Calculated properties

[r2SCAN] Au2InGa3 (P-4m2): D(EF) = 0.30 per eV per atom
[r2SCAN] Ca2La2In2N (I4_1/amd): D(EF) = 0.42 per eV per atom
[r2SCAN] Hf4S (P2/c): D(EF) = 0.52 per eV per atom
[r2SCAN] Ti2AuGa (P4/mmm): D(EF) = 0.56 per eV per atom
[r2SCAN] Ir2NiGe (Fmmm): D(EF) = 0.66 per eV per atom
[r2SCAN] CaMn2C2 (I4/mmm): D(EF) = 0.26 per eV per atom
[r2SCAN] SrAu2Zn2 (I4/mmm): D(EF) = 0.40 per eV per atom
[r2SCAN] Ba2Ir2Al3 (C2/m): D(EF) = 0.46 per eV per atom
[r2SCAN] ordered Sr0.5Ca1.5Ga (Pmc2_1): D(EF) = 0.77 per eV per atom
[r2SCAN] La4In5S13 (Pbam): D(EF) = 0.12 per eV per atom
[r2SCAN] Ba3AgSn (P2_1/m): D(EF) = 0.43 per eV per atom
[r2SCAN] TiPdCuGa (F-43m): D(EF) = 0.43 per eV per atom
[r²SCAN+rVV10] La3BiNSe (P21/m): D(EF) = 0.49 per eV per atom
[r2SCAN] Ca3Ag3Au (R-3): D(EF) = 0.39 per eV per atom
[r2SCAN] La6RuGe2 (P-62m): D(EF) = 0.77 per eV per atom
[r2SCAN] Zr4MnPd (P4/mcc): D(EF) = 0.91 per eV per atom